CuS (space group P63mc) by DFT (r2SCAN) => mean atoms-in-molecules (AIM) basin volume for Cu 12.6 Å^3, mean atoms-in-molecules (AIM) basin volume for S 21.9 Å^3
Ti2FePdCu2Al2 (space group P-4m2) by DFT (r2SCAN) => mean atoms-in-molecules (AIM) basin volume for Ti 10.0 Å^3, mean atoms-in-molecules (AIM) basin volume for Fe 18.1 Å^3, mean atoms-in-molecules (AIM) basin volume for Pd 22.0 Å^3, mean atoms-in-molecules (AIM) basin volume for Cu 16.1 Å^3, mean atoms-in-molecules (AIM) basin volume for Al 8.7 Å^3
Ba3OSe2 (space group C2/c) by r2SCAN+rVV10 => mean atoms-in-molecules (AIM) basin volume for Ba 28.7 Å^3, mean atoms-in-molecules (AIM) basin volume for O 18.6 Å^3, mean atoms-in-molecules (AIM) basin volume for Se 45.0 Å^3
La3NSe3 (space group P2_1/c) by r2SCAN+rVV10 => mean atoms-in-molecules (AIM) basin volume for La 22.0 Å^3, mean atoms-in-molecules (AIM) basin volume for N 14.2 Å^3, mean atoms-in-molecules (AIM) basin volume for Se 34.9 Å^3
C14H12N6O6Zn (space group P2_1/c) by r2SCAN+rVV10 => mean atoms-in-molecules (AIM) basin volume for Zn 9.0 Å^3, mean atoms-in-molecules (AIM) basin volume for C 8.5 Å^3, mean atoms-in-molecules (AIM) basin volume for O 15.6 Å^3, mean atoms-in-molecules (AIM) basin volume for N 13.6 Å^3, mean atoms-in-molecules (AIM) basin volume for H 3.9 Å^3
C7H16N2O9 (space group P21212) by r2SCAN+rVV10 => mean atoms-in-molecules (AIM) basin volume for C 6.3 Å^3, mean atoms-in-molecules (AIM) basin volume for H 3.6 Å^3, mean atoms-in-molecules (AIM) basin volume for O 17.0 Å^3, mean atoms-in-molecules (AIM) basin volume for N 13.0 Å^3
Ta5VC6 (tantalum vanadium carbide) (space group C2/m) by DFT (r2SCAN) => mean atoms-in-molecules (AIM) basin volume for Ta 10.5 Å^3, mean atoms-in-molecules (AIM) basin volume for V 8.3 Å^3, mean atoms-in-molecules (AIM) basin volume for C 11.6 Å^3
BaMgSn intermetallic (space group Pnma) by DFT (r2SCAN) => mean atoms-in-molecules (AIM) basin volume for Ba 30.6 Å^3, mean atoms-in-molecules (AIM) basin volume for Mg 10.4 Å^3, mean atoms-in-molecules (AIM) basin volume for Sn 56.5 Å^3
Rb3H3P2O8 (space group C2/m) by DFT (r2SCAN) => mean atoms-in-molecules (AIM) basin volume for Rb 26.0 Å^3, mean atoms-in-molecules (AIM) basin volume for H 1.1 Å^3, mean atoms-in-molecules (AIM) basin volume for P 2.9 Å^3, mean atoms-in-molecules (AIM) basin volume for O 17.5 Å^3
Rb2ReO2F4 (space group Cmc2_1) by DFT (r2SCAN) => mean atoms-in-molecules (AIM) basin volume for Rb 24.7 Å^3, mean atoms-in-molecules (AIM) basin volume for Re 9.7 Å^3, mean atoms-in-molecules (AIM) basin volume for O 16.0 Å^3, mean atoms-in-molecules (AIM) basin volume for F 15.0 Å^3
La6NTe5 (space group C2/m) by r2SCAN+rVV10 => mean atoms-in-molecules (AIM) basin volume for La 24.4 Å^3, mean atoms-in-molecules (AIM) basin volume for N 19.5 Å^3, mean atoms-in-molecules (AIM) basin volume for Te 41.0 Å^3
BiCuO(AsO4) (space group P-1) by r2SCAN+U => mean atoms-in-molecules (AIM) basin volume for Bi 20.8 Å^3, mean atoms-in-molecules (AIM) basin volume for Cu 9.6 Å^3, mean atoms-in-molecules (AIM) basin volume for As 7.9 Å^3, mean atoms-in-molecules (AIM) basin volume for O 14.3 Å^3